With DFT-r2SCAN, we obtain for the N-Sn pair (N_O–Sn_Hf) in monoclinic HfO2 in P21/c, #14 (C1-symmetric defect at the 3-fold O site, q = +2) a d(N–O) at the defect of 1.403 angstrom and a total magnetic moment (spin contribution) of 1 μ_B.
With DFT-r2SCAN, we obtain for an O atom (bonded to 4 Zn; 2.96 Å from the defect) at an O vacancy (charge +2; the missing O was bonded to 4 Zn; nearest metals Zn at 1.9 Å, Zn at 2.1 Å, Zn at 2.4 Å, Zn at 3.0 Å and Zn at 3.3 Å) in amorphous Ga-Zn-O with Ga:Zn = 1:2 (remark: not checked against measurements; a learned potential made the glass; without the cell's charged background, about 0.2 eV higher per unit of positive charge; with the core hole its sign may differ) an initial-state ΔBE(O 1s) vs. the O mean in the defect-free film of 0.24 eV and an O 1s binding energy shift in the initial-state approximation, relative to the same atom without the defect of 0.14 eV.